First-principles data

A surface Ta atom (bonded to 5 N, and to S of the adsorbate; 0.6 Å below the adsorbate-free surface's top heavy atom) beside reacted SF6 (split into F2S (on Ta) and 4 × F (on Ta)) on bare cubic TaN(100), distorted (coverage 0.65 per nm²) was studied in PBEsol ΔSCF on r²SCAN+rVV10 geometries (remark: its lab check passed, but had no case like this; the thin slab distorts; the surface is metastable, as it has a lower form; the slab is probably too thin, so it may be 0.4 eV off; other products may be lower), where its tantalum 4f7/2 core-electron binding energy shift (ΔCEBE) from the same level in the substrate equals -0.37 eV.